Relaxed structures from a DFT study of interstitial Ge near the interface of HfO2/SiO2 on Si0.75Ge0.25(001) strained to Si

They can include metastable forms and reference structures, such as a clean host or a free molecule. Learned potentials proposed many of the starting structures, and made any amorphous part.

A periodic cell (Ge23H4Hf33O130Si100, charge +1, net moment 1 μB), relaxed in HSE06:
290
Lattice="10.8885 0 0 0 10.8885 0 1.0626 -0.3853 38.1647" pbc="T T T"
O 2.817 2.746 0.11
O 8.27 8.138 0.138
Si 4.021 3.84 0.247
Si 9.444 9.259 0.224
Si 1.556 1.75 0.352
Si 1.903 7.014 0.385
Si 7.178 6.972 0.405
Si 3.956 9.373 0.407
Si 7.47 1.791 0.511
Si 9.095 3.562 0.513
Ge 2.743 0.075 1.619
Si 5.643 2.756 1.633
Si 0.178 8.129 1.562
Si 8.484 0.041 1.652
Si 3.047 5.482 1.677
Ge 5.554 8.156 1.651
Ge 10.913 2.754 1.784
Ge 8.258 5.382 1.756
Si 4.267 1.368 2.975
Ge 1.521 4.196 3.026
Si 9.757 6.769 3.004
Si 1.466 9.501 3.027
Ge 6.985 9.608 2.985
Si 4.301 6.789 3.145
Si 9.734 1.28 3.193
Si 6.875 4.077 3.156
Si 5.581 0.029 4.397
Ge 2.897 2.725 4.385
Si 8.315 2.704 4.439
Ge 8.357 8.15 4.373
Si 2.881 8.187 4.4
Si 0.166 5.493 4.461
Si 5.621 5.458 4.541
Si 0.213 10.838 4.507
Si 1.556 1.357 5.829
Si 6.945 1.36 5.766
Si 4.223 4.097 5.806
Si 9.7 4.082 5.798
Si 1.531 6.842 5.776
Si 7.006 6.819 5.849
Si 4.255 9.539 5.791
Si 9.698 9.51 5.798
Si 2.938 0.035 7.183
Ge 8.321 -0.001 7.154
Ge 5.582 2.71 7.158
Si 11.066 2.725 7.176
Ge 2.873 5.475 7.179
Si 8.382 5.463 7.186
Ge 11.036 8.141 7.186
Si 5.625 8.186 7.184
Si 9.708 1.363 8.539
Si 4.265 1.363 8.6
Si 1.512 4.096 8.562
Ge 6.97 4.112 8.552
Si 4.287 6.813 8.559
Si 9.695 6.789 8.613
Si 6.977 9.528 8.575
Ge 1.541 9.56 8.555
Si 5.664 0.022 9.943
Si 11.008 -0.004 9.918
Si 2.922 2.789 9.907
Si 8.334 8.179 9.949
Ge 8.332 2.693 9.96
Si 11.07 5.441 9.959
Si 5.604 5.463 9.951
Ge 2.936 8.17 9.966
Si 1.527 1.39 11.131
Si 9.678 4.109 11.29
Si 1.536 6.8 11.334
Si 6.958 6.825 11.287
Si 4.35 9.556 11.296
Si 6.975 1.335 11.404
Si 4.284 4.108 11.36
Si 9.67 9.538 11.356
Ge 2.935 0.104 12.507
Ge 11.033 2.651 12.544
Si 2.959 5.533 12.704
Ge 8.309 5.475 12.69
Si 11.072 8.178 12.681
Si 8.315 -0.031 12.8
Si 5.635 2.727 12.761
Ge 5.663 8.185 12.753
Ge 1.544 4.068 13.876
Si 1.625 9.589 13.872
Si 4.266 1.324 14.073
Si 9.748 1.31 14.064
Si 6.962 4.099 14.15
Si 9.72 6.848 14.073
Si 4.22 6.903 14.19
Ge 7.016 9.516 14.351
Si 2.622 2.498 15.224
Si 10.894 5.207 15.217
Si 0.531 0.173 15.294
Si 8.689 2.966 15.304
Si 3.242 8.763 15.341
Si 5.83 5.751 15.447
Si 5.034 10.41 15.391
Si 8.237 7.827 15.63
O 1.548 1.376 15.726
O 9.789 4.1 15.772
O 7.049 6.745 15.879
H 0.766 5.812 16.329
O 8.152 2.202 16.643
O 3.053 3.3 16.566
O 11.183 10.245 16.701
H 5.268 -0.05 16.799
O 2.465 8.646 16.812
O 5.125 5.388 16.87
O 8.888 8.062 17.124
Si 1.271 9.361 17.667
Si 7.862 2.711 18.147
Si 2.588 3.379 18.109
O 6.469 3.531 18.076
O 1.069 3.978 18.226
O 10.04 5.91 18.164
Si 5.313 4.638 18.276
Si 9.788 7.497 18.356
O 11.215 8.252 18.369
O 9.226 3.47 18.629
O 2.672 1.901 18.728
O 3.823 4.21 18.783
Si 10.503 4.485 18.795
O 1.962 10.26 18.823
O 7.489 1.48 19.098
O 5.942 5.564 19.451
Si 2.062 0.752 19.661
O 9.023 7.74 19.795
O 0.562 1.261 20.039
O 6.681 10.066 20.123
Si 7.544 0.539 20.392
O 10.72 4.711 20.37
O 9.132 0.243 20.615
O 2.927 0.577 21.01
Si 6.385 5.179 20.96
Si 10.398 1.021 21.21
O 7.827 4.533 21.251
Si 9.207 7.978 21.388
Hf 6.011 8.786 21.438
O 5.286 4.152 21.599
O 6.376 6.649 21.668
O 7.073 1.215 21.773
O 3.261 5.758 21.838
O 10.363 8.939 21.785
Hf 9.719 4.455 21.977
O 10.042 2.403 22.058
O 4.173 8.227 22.073
O 9.33 6.566 22.237
O 7.855 8.545 22.199
O 2.853 3.151 22.331
O 1.574 7.706 22.314
Si 3.897 4.365 22.357
O 11.064 0.276 22.489
Si 3.03 7.184 22.54
O 5.432 10.252 22.718
Hf 3.138 1.035 22.913
O 11.285 4.8 23.308
Hf 0.715 9.236 23.287
O 2.611 9.963 23.443
Hf 7.583 6.621 23.48
Hf 6.587 0.851 23.655
O 4.895 1.931 23.718
O 1.6 1.819 23.885
O 3.855 4.588 24.016
O 6.478 4.997 23.999
Hf 10.45 1.544 24.098
O 8.863 4.859 24.11
O 8.417 1.98 24.16
O 3.358 7.198 24.214
O 5.892 7.593 24.221
Hf 1.852 3.829 24.33
Hf 4.465 9.185 24.269
O 11.474 7.83 24.822
Hf 10.439 6.032 24.876
O 8.738 7.432 24.939
O 10.656 10.615 24.894
O 6.245 10.154 25.026
O 3.733 0.33 25.23
Hf 7.516 3.603 25.175
Hf 5.051 5.91 25.157
O 11.016 3.061 25.419
O 1.386 5.483 25.613
O 6.582 1.674 25.675
Hf 4.544 2.193 25.844
O 2.721 3.01 26.059
O 5.599 4.003 26.115
Hf 2.171 7.316 26.162
O 3.722 8.772 26.174
O 6.711 6.27 26.505
O 3.769 6.022 26.682
O 8.637 9.754 26.68
O 9.799 5.993 26.761
Hf 6.867 -0.229 26.87
Hf 8.328 7.566 26.929
Hf 10.555 10.426 26.94
O 1.476 0.774 27.029
O 1.301 9.121 27.03
O 7.997 3.749 27.077
Hf 3.046 10.475 27.051
O 9.946 1.45 27.204
Hf 0.956 2.715 27.309
O 4.696 0.926 27.509
O 6.495 8.849 27.685
Hf 6.527 4.919 28.063
O 1.957 6.901 28.224
O 10 7.919 28.185
O 7.268 1.133 28.334
O 10.401 3.905 28.361
Hf 8.885 2.493 28.526
O 2.247 3.805 28.491
O 4.913 3.71 28.672
Hf 3.401 5.483 28.661
O 8.05 6.157 28.715
Hf 9.983 5.853 28.901
O 5.237 6.428 29.017
O 2.807 9.702 29.021
O 10.646 10.317 29.034
Hf 0.857 8.501 29.125
Hf 5.605 1.881 29.348
O 0.945 1.866 29.539
Hf 5.801 8.374 29.501
O 7.307 3.44 29.571
O 5.397 10.49 29.822
O 3.734 1.509 30.059
O 11.101 6.93 30.278
O 9.284 1.849 30.422
Hf 2.374 2.984 30.356
O 7.451 8.308 30.434
O 2.896 5.144 30.56
Hf 10.908 0.476 30.735
Hf 3.588 10.391 30.667
O 9.564 4.627 30.919
O 0.973 9.345 31.04
O 4.436 8.479 31.054
O 5.876 2.454 31.41
Hf 7.958 3.186 31.545
O 1.969 0.821 31.771
O 1.092 3.675 31.838
Si 7.774 8.405 32.009
Si 10.604 4.478 32.13
O 3.549 3.4 32.211
O 7.085 4.855 32.245
O 9.22 7.834 32.299
Hf 11.207 7.857 32.29
O 9.901 0.059 32.434
O 2.434 7.211 32.526
O 7.491 9.912 32.493
Hf 2.531 5.179 32.624
Si 4.85 2.584 32.673
O 6.562 7.522 32.738
O 7.842 1.669 32.798
O 11.268 5.798 32.774
O 3.239 9.82 32.89
Hf 4.168 7.986 32.989
Si 8.436 0.211 33.091
O 4.253 1.116 33.054
Si 2.757 0.456 33.163
O 9.795 3.56 33.234
Si 6.419 5.92 33.201
O 4.765 5.969 33.166
O 5.43 3.292 34.025
O 11.2 8.685 34.107
O 1.918 0.752 34.473
O 2.421 5.114 34.611
O 7.184 5.883 34.645
O 8.279 0.039 34.716
Si 9.983 3.401 34.891
O 11.503 2.853 35.249
O 3.435 7.463 35.17
O 8.788 2.48 35.425
O 9.622 4.886 35.416
O 9.243 7.456 35.401
O 3.48 2.493 35.504
Si 5.104 2.755 35.543
Si 10.739 8.118 35.529
Si 1.947 1.921 35.604
Si 8.494 6.042 35.616
Si 7.807 1.213 35.718
O 6.193 1.535 35.669
Si 2.337 6.293 35.679
Ge 5.164 7.735 35.838
O 11.766 6.915 35.888
O 5.418 3.75 36.802
O 10.819 9.164 36.793
O 1.848 1.223 37.059
O 7.857 5.967 37.105
O 8.106 0.754 37.227
O 2.738 5.783 37.163
H 5.581 9.521 37.263
H 10.649 3.606 37.355
O 3.903 7.894 37.993

A periodic cell (Ge23H4Hf33O130Si100), relaxed in HSE06:
290
Lattice="10.8885 0 0 0 10.8885 0 1.0626 -0.3853 38.1647" pbc="T T T"
O 2.712 8.144 0.028
O 2.823 2.704 0.096
O 8.282 8.095 0.149
Si 3.916 9.24 0.065
Si 1.57 1.692 0.324
Si 4.022 3.797 0.256
Si 9.45 9.22 0.252
Si 1.812 6.86 0.424
Si 7.182 6.936 0.409
Si 7.481 1.761 0.513
Si 9.111 3.522 0.52
Ge 5.507 8.15 1.522
Ge 2.82 10.86 1.464
Si 5.645 2.711 1.631
Si 0.14 8.047 1.589
Si 8.472 -0.001 1.658
Si 3.013 5.385 1.704
Ge 10.924 2.682 1.775
Ge 8.255 5.336 1.756
Si 4.245 1.295 2.918
Si 1.497 9.462 2.948
Ge 6.935 9.552 2.934
Ge 1.501 4.116 3.05
Si 9.72 6.722 3.03
Si 4.29 6.776 3.074
Si 9.726 1.237 3.19
Si 6.869 4.037 3.15
Si 5.562 -0.018 4.364
Ge 2.89 2.643 4.37
Si 8.308 2.664 4.434
Ge 8.308 8.111 4.359
Si 2.876 8.151 4.36
Si 0.151 5.444 4.463
Si 5.599 5.44 4.498
Si 0.232 10.782 4.459
Si 6.931 1.311 5.741
Si 1.53 6.804 5.748
Si 1.545 1.297 5.819
Si 9.689 4.037 5.8
Si 4.214 4.055 5.765
Si 6.979 6.776 5.84
Si 4.243 9.494 5.768
Si 9.694 9.467 5.755
Ge 8.321 -0.043 7.126
Ge 5.574 2.673 7.13
Si 2.93 -0.015 7.172
Si 11.061 2.677 7.165
Ge 2.868 5.43 7.152
Si 8.366 5.425 7.176
Si 5.609 8.148 7.173
Ge 11.025 8.099 7.157
Si 9.697 1.32 8.525
Si 1.506 4.057 8.545
Ge 6.958 4.069 8.539
Si 4.274 6.769 8.544
Ge 1.527 9.514 8.539
Si 4.257 1.327 8.58
Si 9.687 6.753 8.596
Si 6.974 9.49 8.556
Si 5.66 -0.012 9.925
Si 11 -0.044 9.905
Ge 8.324 2.655 9.947
Si 2.916 2.752 9.895
Si 5.595 5.424 9.939
Si 11.064 5.405 9.944
Si 8.328 8.142 9.937
Ge 2.924 8.128 9.953
Si 1.519 1.353 11.12
Si 9.671 4.073 11.279
Si 1.528 6.763 11.326
Si 6.951 6.787 11.276
Si 4.343 9.52 11.278
Si 9.664 9.502 11.346
Si 6.969 1.299 11.395
Si 4.277 4.072 11.352
Ge 2.93 0.069 12.497
Ge 11.029 2.618 12.537
Ge 8.303 5.439 12.683
Si 2.955 5.5 12.698
Si 11.067 8.144 12.674
Ge 5.657 8.152 12.741
Si 8.311 -0.064 12.792
Si 5.631 2.694 12.754
Ge 1.54 4.035 13.871
Si 1.619 9.558 13.868
Si 4.26 1.294 14.065
Si 9.742 1.279 14.06
Si 9.715 6.815 14.066
Si 6.956 4.066 14.15
Si 4.216 6.874 14.186
Ge 7.013 9.481 14.341
Si 2.621 2.472 15.224
Si 10.889 5.175 15.21
Si 0.528 0.146 15.291
Si 8.683 2.933 15.308
Si 3.239 8.738 15.34
Si 5.827 5.725 15.447
Si 5.032 10.381 15.38
Si 8.239 7.798 15.627
O 1.546 1.349 15.721
O 9.784 4.07 15.768
O 7.052 6.715 15.877
H 0.759 5.78 16.324
O 3.051 3.272 16.568
O 8.16 2.175 16.657
O 11.185 10.227 16.703
H 5.268 -0.079 16.788
O 2.471 8.638 16.818
O 5.124 5.375 16.875
O 8.891 8.037 17.122
Si 1.276 9.351 17.674
Si 2.595 3.36 18.114
O 6.485 3.529 18.068
Si 7.872 2.7 18.157
O 1.079 3.967 18.234
O 10.047 5.897 18.175
Si 5.323 4.628 18.283
Si 9.793 7.483 18.362
O 11.22 8.237 18.368
O 9.239 3.456 18.632
O 2.674 1.884 18.738
O 3.834 4.189 18.782
Si 10.513 4.473 18.81
O 1.959 10.25 18.834
O 7.484 1.484 19.122
O 5.949 5.553 19.458
Si 2.066 0.74 19.681
O 9.033 7.74 19.8
O 0.567 1.252 20.058
O 6.682 10.071 20.147
Si 7.546 0.543 20.419
O 10.729 4.701 20.382
O 9.136 0.25 20.63
O 2.932 0.572 21.028
Si 6.4 5.184 20.972
Si 10.402 1.024 21.232
O 7.842 4.532 21.253
Si 9.221 7.983 21.394
Hf 6.02 8.792 21.472
O 5.299 4.162 21.614
O 6.399 6.657 21.67
O 7.08 1.217 21.801
O 3.271 5.765 21.849
O 10.384 8.939 21.783
Hf 9.731 4.459 21.999
O 10.052 2.409 22.073
O 4.176 8.233 22.053
O 9.34 6.57 22.24
O 7.876 8.554 22.213
O 2.875 3.153 22.344
O 1.583 7.709 22.33
Si 3.909 4.374 22.373
O 11.06 0.277 22.512
Si 3.043 7.194 22.55
O 5.439 10.261 22.749
Hf 3.157 1.04 22.935
O 11.298 4.803 23.322
Hf 0.724 9.24 23.303
Hf 7.602 6.638 23.499
O 2.62 9.966 23.457
Hf 6.602 0.854 23.692
O 4.91 1.937 23.742
O 1.613 1.822 23.893
O 3.865 4.604 24.027
O 6.494 5.014 24.005
Hf 10.464 1.551 24.129
O 8.878 4.869 24.122
O 8.431 1.988 24.177
O 3.377 7.218 24.221
O 5.906 7.612 24.217
Hf 4.471 9.202 24.303
Hf 1.866 3.834 24.351
O 11.486 7.838 24.837
Hf 10.452 6.039 24.902
O 10.673 10.621 24.913
O 8.753 7.442 24.956
O 6.254 10.162 25.064
O 3.744 0.331 25.246
Hf 7.522 3.614 25.19
Hf 5.068 5.924 25.169
O 11.037 3.068 25.438
O 1.405 5.493 25.623
O 6.598 1.687 25.695
Hf 4.561 2.196 25.873
O 2.74 3.016 26.072
O 5.609 4.014 26.113
Hf 2.183 7.324 26.185
O 3.738 8.779 26.199
O 6.725 6.282 26.51
O 3.785 6.037 26.688
O 8.648 9.77 26.699
O 9.825 6.014 26.782
Hf 6.869 -0.232 26.921
O 1.498 0.782 27.044
Hf 8.342 7.583 26.96
O 1.318 9.132 27.05
Hf 10.567 10.438 26.966
O 8.013 3.768 27.083
Hf 3.06 10.477 27.089
O 9.965 1.465 27.219
Hf 0.98 2.723 27.347
O 4.72 0.92 27.523
O 6.531 8.847 27.737
Hf 6.547 4.938 28.082
O 1.97 6.91 28.235
O 10.013 7.94 28.208
O 7.292 1.154 28.351
O 10.42 3.93 28.372
Hf 8.906 2.516 28.543
O 2.278 3.815 28.505
O 4.942 3.715 28.672
Hf 3.42 5.494 28.676
O 8.07 6.178 28.722
Hf 10.007 5.875 28.936
O 5.256 6.436 29.032
O 10.667 10.34 29.045
O 2.839 9.697 29.052
Hf 0.875 8.521 29.154
Hf 5.629 1.896 29.378
O 0.964 1.896 29.524
O 7.337 3.476 29.583
Hf 5.818 8.372 29.571
O 5.435 10.507 29.831
O 3.761 1.527 30.072
O 11.132 6.954 30.297
O 9.311 1.888 30.433
Hf 2.394 3.003 30.388
O 7.463 8.256 30.5
O 2.919 5.166 30.562
Hf 10.936 0.509 30.747
Hf 3.634 10.395 30.704
O 9.596 4.677 30.928
O 4.511 8.525 31.143
O 0.972 9.383 31.054
O 5.901 2.482 31.421
Hf 7.982 3.242 31.567
O 1.972 0.89 31.754
O 1.115 3.714 31.85
Si 10.638 4.526 32.144
Si 7.805 8.42 32.069
O 3.577 3.439 32.218
O 7.091 4.907 32.24
O 9.262 7.867 32.338
Hf 11.257 7.903 32.341
O 9.941 0.115 32.447
O 7.539 9.956 32.466
Hf 2.586 5.251 32.645
O 2.478 7.278 32.572
Si 4.866 2.608 32.68
O 7.87 1.711 32.802
O 11.308 5.841 32.791
O 3.189 9.857 32.84
O 6.604 7.576 32.856
O 4.258 1.137 33.036
Si 8.468 0.251 33.088
Si 2.75 0.492 33.15
O 9.804 3.612 33.236
O 4.789 6.012 33.157
Si 6.44 5.952 33.243
Hf 4.224 8.04 33.158
O 5.453 3.304 34.033
O 11.207 8.741 34.14
O 1.897 0.809 34.442
O 2.508 5.213 34.61
O 8.307 0.065 34.708
O 7.236 5.846 34.653
Si 10.002 3.435 34.895
O 11.525 2.901 35.24
O 3.504 7.579 35.211
O 8.808 2.504 35.424
O 9.668 4.909 35.442
O 9.283 7.459 35.429
O 3.495 2.506 35.496
Si 5.118 2.762 35.548
Si 1.955 1.953 35.593
Si 8.519 6.05 35.63
Si 10.774 8.135 35.559
Si 7.83 1.232 35.712
O 6.21 1.535 35.663
Si 2.443 6.39 35.698
Ge 4.764 9.125 35.752
O 11.842 6.973 35.899
H 3.607 10.146 36.039
O 5.436 3.731 36.823
O 10.824 9.172 36.835
O 1.827 1.253 37.042
O 7.876 5.935 37.111
O 8.12 0.755 37.216
O 2.719 5.714 37.153
H 10.654 3.567 37.36
